Computed values

| Crystal | System | Theory | Remark | Binding energy (positive if bound) relative to interstitial H 4.9 Å into the amorphous Al2O3 (Fermi level at mid-gap of bixbyite In2O3) [eV] |
|---|---|---|---|---|
| hydrogen-decorated oxygen vacancy close to the a-Al2O3/bixbyite-In2O3(001) interface | 1.9 Å into the a-Al2O3 from interface 1 | DFT-HSE06 | one site in one model; includes a wider rearrangement of the stack; a lower structure may be missing; the passivant doesn't stay bonded at the defect; binding against interstitial H probably comes from the glass's unlike sites, not an attraction; its depth differs with its charge; not checked against measurements | 0.94 |